DFT results

amorphous cobalt-phosphorus (80 at.% Co and 20 at.% P) by r²SCAN (remark: a learned potential made the glass) => mass density 8.122 g/cm^3, average CN 12.0, average bond distance 2.483 angstrom, formation energy -0.0968 eV atom⁻¹
amorphous Hf80Al20 oxynitride with 50% N by r²SCAN+rVV10 (remark: a learned potential made the glass) => mass density 9.020 g/cm^3, modulus of elasticity 171 GPa, mean cation coordination number 5.60, average bond distance 2.093 angstrom, formation energy -2.61 eV atom⁻¹
amorphous La0.78Ta0.14Zr0.08Ox by r²SCAN+rVV10 (remark: a learned potential made the glass) => mass density 6.463 g/cm^3, modulus of elasticity 86.4 GPa, mean cation coordination number 6.53, average bond distance 2.387 angstrom, formation energy -3.63 eV atom⁻¹
amorphous Zr0.51Bi0.29Nb0.2O1.96 by r²SCAN+rVV10 (remark: a learned potential made the glass) => mass density 6.381 g/cm^3, modulus of elasticity 93.6 GPa, mean cation coordination number 6.09, average bond distance 2.152 angstrom, formation energy -2.91 eV atom⁻¹
amorphous Ti0.51Ge0.49Ox by r²SCAN+rVV10 (remark: a learned potential made the glass) => mass density 3.955 g/cm^3, modulus of elasticity 78.8 GPa, mean cation coordination number 4.76, average bond distance 1.838 angstrom, formation energy -2.50 eV atom⁻¹
amorphous silicon aluminum oxynitride (Si0.65Al0.35O0.73N0.73) by r²SCAN+rVV10 (remark: a learned potential made the glass) => mass density 2.967 g/cm^3, modulus of elasticity 180 GPa, mean cation coordination number 4.10, average bond distance 1.750 angstrom, formation energy -2.02 eV atom⁻¹
amorphous Si95B5 oxynitride with 60% N by r²SCAN+rVV10 (remark: a learned potential made the glass) => mass density 2.817 g/cm^3, modulus of elasticity 182 GPa, mean cation coordination number 3.96, average bond distance 1.696 angstrom, formation energy -1.71 eV atom⁻¹
amorphous Hf0.71Nb0.29O2.15 by r²SCAN+rVV10 (remark: a learned potential made the glass) => mass density 8.044 g/cm^3, modulus of elasticity 139 GPa, mean cation coordination number 6.45, average bond distance 2.082 angstrom, formation energy -3.46 eV atom⁻¹
amorphous Co47Fe30P23 by r²SCAN (remark: a learned potential made the glass) => mass density 7.622 g/cm^3, average CN 12.0, average bond distance 2.510 angstrom, formation energy -0.163 eV atom⁻¹
amorphous W0.51B0.4Ti0.09 by r²SCAN (remark: a learned potential made the glass) => mass density 14.00 g/cm^3, average CN 11.3, average bond distance 2.579 angstrom, formation energy -0.0636 eV atom⁻¹
amorphous zirconium-boron (80 at.% Zr and 20 at.% B) by r²SCAN (remark: a learned potential made the glass) => mass density 6.299 g/cm^3, average CN 11.7, average bond distance 3.024 angstrom, formation energy -0.0911 eV atom⁻¹
amorphous Fe0.64B0.26Nb0.1 by r²SCAN (remark: a learned potential made the glass) => mass density 7.372 g/cm^3, average CN 11.9, average bond distance 2.480 angstrom, formation energy -0.0151 eV atom⁻¹
amorphous Se0.59Ge0.25In0.11Si0.05 by r²SCAN+rVV10 (remark: a learned potential made the glass) => mass density 4.693 g/cm^3, modulus of elasticity 25.6 GPa, average CN 3.03, average bond distance 2.517 angstrom, formation energy -0.314 eV atom⁻¹
amorphous Si0.51B0.37P0.12O1.88 by r²SCAN+rVV10 (remark: a learned potential made the glass) => mass density 2.179 g/cm^3, modulus of elasticity 47.5 GPa, mean cation coordination number 3.69, average bond distance 1.530 angstrom, formation energy -2.73 eV atom⁻¹
amorphous Co90Hf10 by r²SCAN (remark: a learned potential made the glass) => mass density 9.916 g/cm^3, average CN 12.5, average bond distance 2.564 angstrom, formation energy 0.0129 eV atom⁻¹
amorphous Se0.9As0.05S0.05 by r²SCAN+rVV10 (remark: a learned potential made the glass) => mass density 4.083 g/cm^3, modulus of elasticity 11.0 GPa, average CN 2.05, average bond distance 2.353 angstrom, formation energy 0.0821 eV atom⁻¹
amorphous silicon magnesium oxynitride (Si0.85Mg0.15O0.74N0.74) by r²SCAN+rVV10 (remark: a learned potential made the glass) => mass density 2.772 g/cm^3, modulus of elasticity 157 GPa, mean cation coordination number 4.15, average bond distance 1.774 angstrom, formation energy -1.94 eV atom⁻¹
amorphous Ni0.5B0.25W0.17Ta0.08 by r²SCAN (remark: a learned potential made the glass) => mass density 11.88 g/cm^3, average CN 11.8, average bond distance 2.468 angstrom, formation energy -0.0915 eV atom⁻¹
amorphous Zn0.54Ga0.21W0.2Sn0.05O1.56 by r²SCAN+rVV10 (remark: a learned potential made the glass) => mass density 5.786 g/cm^3, modulus of elasticity 69.8 GPa, mean cation coordination number 4.56, average bond distance 1.934 angstrom, formation energy -1.87 eV atom⁻¹
amorphous Al0.61Hf0.39O1.7 by r²SCAN+rVV10 (remark: a learned potential made the glass) => mass density 6.095 g/cm^3, modulus of elasticity 158 GPa, mean cation coordination number 5.28, average bond distance 1.946 angstrom, formation energy -3.43 eV atom⁻¹
amorphous S0.66Ge0.19Ag0.15 by r²SCAN+rVV10 (remark: a learned potential made the glass) => mass density 3.615 g/cm^3, modulus of elasticity 25.5 GPa, average CN 3.04, average bond distance 2.351 angstrom, formation energy -0.147 eV atom⁻¹
amorphous Co0.57B0.34Fe0.09 by r²SCAN (remark: a learned potential made the glass) => mass density 7.801 g/cm^3, average CN 11.8, average bond distance 2.332 angstrom, formation energy -0.0327 eV atom⁻¹
amorphous Se0.51S0.44As0.05 by r²SCAN+rVV10 (remark: a learned potential made the glass) => mass density 3.309 g/cm^3, modulus of elasticity 10.6 GPa, average CN 2.05, average bond distance 2.240 angstrom, formation energy 0.0877 eV atom⁻¹
amorphous Sb0.52S0.39Si0.09 by r²SCAN+rVV10 (remark: a learned potential made the glass) => mass density 4.437 g/cm^3, modulus of elasticity 21.9 GPa, average CN 2.75, average bond distance 2.580 angstrom, formation energy -0.182 eV atom⁻¹
amorphous Fe0.55B0.33Zr0.12 by r²SCAN (remark: a learned potential made the glass) => mass density 6.899 g/cm^3, average CN 11.5, average bond distance 2.469 angstrom, formation energy -0.112 eV atom⁻¹
amorphous silicon boron oxynitride (Si0.85B0.15O0.627N0.866) by r²SCAN+rVV10 (remark: a learned potential made the glass) => mass density 2.694 g/cm^3, modulus of elasticity 166 GPa, mean cation coordination number 3.83, average bond distance 1.667 angstrom, formation energy -1.71 eV atom⁻¹
amorphous calcium-copper (70 at.% Ca and 30 at.% Cu) by r²SCAN (remark: a learned potential made the glass) => mass density 2.446 g/cm^3, average CN 11.7, average bond distance 3.518 angstrom, formation energy 0.0111 eV atom⁻¹
amorphous Ge14Sb5S50Te31 by r²SCAN+rVV10 (remark: a learned potential made the glass) => mass density 3.931 g/cm^3, modulus of elasticity 16.6 GPa, average CN 2.38, average bond distance 2.410 angstrom, formation energy -0.0837 eV atom⁻¹
amorphous S0.85Se0.1As0.05 by r²SCAN+rVV10 (remark: a learned potential made the glass) => mass density 2.318 g/cm^3, modulus of elasticity 9.69 GPa, average CN 2.05, average bond distance 2.118 angstrom, formation energy 0.0708 eV atom⁻¹
amorphous Si0.64Ca0.28Al0.08O1.68 by r²SCAN+rVV10 (remark: a learned potential made the glass) => mass density 2.624 g/cm^3, modulus of elasticity 71.7 GPa, mean cation coordination number 4.59, average bond distance 1.922 angstrom, formation energy -3.12 eV atom⁻¹
amorphous Ti39Hf37Zr24 oxide by r²SCAN+rVV10 (remark: a learned potential made the glass) => mass density 6.375 g/cm^3, modulus of elasticity 132 GPa, mean cation coordination number 6.14, average bond distance 2.055 angstrom, formation energy -3.54 eV atom⁻¹
amorphous Si50Al33Y17 oxide by r²SCAN+rVV10 (remark: a learned potential made the glass) => mass density 3.027 g/cm^3, modulus of elasticity 89.7 GPa, mean cation coordination number 4.54, average bond distance 1.850 angstrom, formation energy -3.18 eV atom⁻¹